DFT results

C (carbon) (space group Fd-3m), H_i–C_i complex, charge -1, atom: C with 1 H at 1.01 Å and 3 C at 1.31 to 1.44 Å, part of the defect / HSE06 ΔSCF on r2SCAN geometries (remark: such values missed their lab check; it made C-H's shift too negative) / C 1s core-level shift relative to the perfect crystal: -4.05 eV
clean Mo(110), C atom (in C2H5; bonded to 2 H and C, and to 3 Mo of the surface; one of 2 alike) of the adsorbed product of the step ZnEt* → Zn* + Et* (earlier: ZnEt2 dissociates at its bond to Et), coverage 0.89 per nm² / r2SCAN ΔSCF on r2SCAN+rVV10 geometries (remark: not checked against measurements; the product may have lower forms) / C 1s binding energy shift relative to C bonded to 3 H and C in gas-phase diethylzinc, after adding the work function of the adsorbate-free surface: -1.12 eV / initial-state part of the C 1s shift (relative to C bonded to 3 H and C in gaseous ZnEt2, after adding the adsorbate-free surface's work function): 2.42 eV / final-state (screening) part of the C 1s shift (relative to C bonded to 3 H and C in gaseous ZnEt2, after adding the adsorbate-free surface's work function): -3.54 eV
hydroxylated monoclinic HfO2(001), with 7.6 bridging OH per nm², C atom (in C8H25HfN4; bonded to 3 H and N; C-N 1.47 Å; one of 2 alike) of reacted Hf(NMe2)4 (turned into C8H25HfN4 (with H from the slab, on Hf and O)), coverage 0.95 per nm² / HSE06 ΔSCF on r2SCAN+rVV10 geometries (remark: not checked against measurements; other products may be lower) / shift of the carbon 1s binding energy from that of carbon bonded to 3 H and one N in tetrakis(dimethylamino)hafnium vapour: -0.94 eV
clean Si(100)-p(2×2) surface with asymmetric dimers, C atom (bonded to 2 F, and to 2 Si of the surface) of intact adsorbed CF2, coverage 0.85 per nm² / HSE06 ΔSCF on r2SCAN+rVV10 geometries (remark: not checked against measurements) / ΔBE(C 1s) vs. gas-phase CF2 (reference C bonded to 2 F): -6.09 eV
dried amorphous SiO2 substrate with exposed, strained silicon sites and 1.4 × 10¹⁴ free OH groups per cm², C atom (in C4H10O3P; bonded to 2 H and 2 C; C-C 1.52 to 1.53 Å) of reacted BuPO3H2 (split into C4H10O3P (on Si) and H (on O)), coverage 0.69 per nm² / HSE06 ΔSCF on r2SCAN+rVV10 geometries (remark: not checked against measurements; one small patch, and a learned potential made the glass; the surface is metastable, as it has a lower form; other products may be lower) / core-level C 1s binding-energy shift (relative to C bonded to 2 H and 2 C in gaseous BuPO3H2, 1.52 and 1.53 Å from its heavy neighbours): 0.10 eV
SiO2 on the polar faces of 4H-SiC (model 2), C atom (bonded to 1 C at 1.69 Å and 3 Si at 1.90 to 1.91 Å; 0.0 Å from the defect's centre; at the interface at the Si face (0001) of 4H-SiC) at a C dangling bond (backed by three Si, a C adatom over a second-layer C) (charge +1; at the interface at the Si face (0001) of 4H-SiC) in a stack / PBEsol ΔSCF on HSE06 geometries (remark: atoms' shifts narrowly missed their lab check; one small model of the interface) / defect-induced shift in the C 1s binding energy of the same atom: 1.70 eV / C 1s chemical shift due to initial-state effects, relative to the same atom in the defect-free system: 1.83 eV / screening part of the defect-induced C 1s core-level shift (same atom, with vs. without the defect): -0.13 eV
TiN(100) (clean surface), C atom (bonded to H, 2 C and Ru, and to Ti of the surface) of intact adsorbed (benzene)(1,3-cyclohexadiene)ruthenium, coverage 0.86 per nm² / r2SCAN ΔSCF on r2SCAN+rVV10 geometries (remark: not checked against measurements; partly dissociated, with a bond stretched by over 18%) / core-level C 1s binding-energy shift (relative to C bonded to H, 2 C and Ru in gaseous Ru(C6H6)(chd), 1.42, 1.43 and 2.13 Å from its heavy neighbours, after adding the adsorbate-free surface's work function): -1.97 eV / initial-state part of the C 1s shift (relative to C bonded to H, 2 C and Ru in gaseous Ru(C6H6)(chd), 1.42, 1.43 and 2.13 Å from its heavy neighbours, after adding the adsorbate-free surface's work function): 0.18 eV / final-state (screening) part of the C 1s shift (relative to C bonded to H, 2 C and Ru in gaseous Ru(C6H6)(chd), 1.42, 1.43 and 2.13 Å from its heavy neighbours, after adding the adsorbate-free surface's work function): -2.15 eV
amorphous InGaZnO4 with 6.9 OH per nm², C atom (in CH3Al; bonded to 3 H and Al) of the adsorbed product of the step O-H* + O-AlMe2* → (O)2AlMe* + CH4 (earlier: AlMe3 monomer binds at O-H and loses Me as CH4), coverage 0.86 per nm² / r2SCAN ΔSCF on r2SCAN+rVV10 geometries (remark: not checked against measurements; one small patch, and a learned potential made the glass; the surface is metastable, as it has a lower form; the product may have lower forms) / C 1s XPS chemical shift vs. gas-phase Al(CH3)3 (its C bonded to 3 H and Al): -1.59 eV / C 1s XPS binding energy shift due to initial-state effects, relative to C attached to 3 H and Al in trimethylaluminum (TMA) vapor: -0.57 eV / final-state (screening) part of the C 1s shift (relative to C bonded to 3 H and Al in gaseous AlMe3): -1.02 eV
hydroxylated α-Al2O3(0001) slab carrying 15.3 bridging OH groups per square nanometer of surface, C atom (in C3H8HfN; bonded to 3 H and N) of the adsorbed product of the step O-H* + (O)2Hf(NEtMe)2* → (O)3Hf(NEtMe)* + HNEtMe (earlier: Hf(NEtMe)4 binds at O-H and loses NEtMe as HNEtMe, then the grafted group loses NEtMe as HNEtMe to another O-H), coverage 0.73 per nm² / r2SCAN ΔSCF on r2SCAN+rVV10 geometries (remark: not checked against measurements; the product may have lower forms) / binding-energy offset of the C 1s photoemission line from that of C bonded to one N and 3 H in Hf(NMeEt)4 gas: -0.93 eV / ΔBE_initial-state(C 1s) vs. C bonded to 3 H and N in Hf(NEtMe)4(g): -0.44 eV / relaxation contribution to the C 1s chemical shift, referenced to C bonded to 3 H and one N in the free Hf(NEtMe)4 molecule: -0.49 eV
Ir(111), with a quarter layer of O in fcc hollows (2×2), C atom (bonded to N and 2 C; C-N 1.36 Å, C-C 1.40 to 1.41 Å) of intact adsorbed benzotriazole, coverage 0.98 per nm² / r2SCAN ΔSCF on r2SCAN+rVV10 geometries (remark: not checked against measurements) / core-level C 1s binding-energy shift (relative to C bonded to N and 2 C in gaseous benzotriazole, 1.38, 1.40 and 1.41 Å from its heavy neighbours, after adding the adsorbate-free surface's work function): -0.16 eV / initial-state part of the C 1s shift (relative to C bonded to N and 2 C in gaseous benzotriazole, 1.38, 1.40 and 1.41 Å from its heavy neighbours, after adding the adsorbate-free surface's work function): 1.64 eV / final-state (screening) part of the C 1s shift (relative to C bonded to N and 2 C in gaseous benzotriazole, 1.38, 1.40 and 1.41 Å from its heavy neighbours, after adding the adsorbate-free surface's work function): -1.80 eV
clean Si-Co-Si trilayer-terminated CoSi2(111), C atom (in C8H21N2Si; bonded to 3 C and N; C-C 1.52 to 1.53 Å, C-N 1.52 Å) of reacted SiH2(NHtBu)2 (split into C8H21N2Si (on Co and Si) and H (on Co and Si)), coverage 0.91 per nm² / r2SCAN ΔSCF on r2SCAN+rVV10 geometries (remark: not checked against measurements; other products may be lower) / core-level C 1s binding-energy shift (relative to C bonded to N and 3 C in gaseous SiH2(NHtBu)2, after adding the adsorbate-free surface's work function): -0.03 eV / initial-state part of the C 1s shift (relative to C bonded to N and 3 C in gaseous SiH2(NHtBu)2, after adding the adsorbate-free surface's work function): 1.76 eV / final-state (screening) part of the C 1s shift (relative to C bonded to N and 3 C in gaseous SiH2(NHtBu)2, after adding the adsorbate-free surface's work function): -1.79 eV
Ru(0001), with a quarter layer of O in hcp hollows (2×2), C atom (in CH3Al; bonded to 3 H and Al) of reacted AlHMe2 (split into CH4Al (on O and Ru) and CH3 (on Ru)), coverage 0.99 per nm² / r2SCAN ΔSCF on r2SCAN+rVV10 geometries (remark: not checked against measurements; other products may be lower; the hole is probably overscreened in this small cell) / core-level C 1s binding-energy shift (relative to C bonded to 3 H and Al in gaseous AlHMe2, after adding the adsorbate-free surface's work function): -0.72 eV / final-state (screening) part of the C 1s shift (relative to C bonded to 3 H and Al in gaseous AlHMe2, after adding the adsorbate-free surface's work function): -1.76 eV